| Crystal | Symmetry | System | Method | Result |
|---|---|---|---|---|
| CF₅NS₂ | P1̄, No. 2 | under an applied pressure of 1.5 GPa | HSE06+BSE | lowest direct exciton binding energy 3.306 eV |
| Cd₂BO₃F | R3̄c, No. 167 | - | HSE06+BSE | lowest direct exciton binding energy 1.242 eV; photon energy of the first optically allowed exciton resonance 3.288 eV; 589 nm refractive index with excitonic contributions included 1.632 |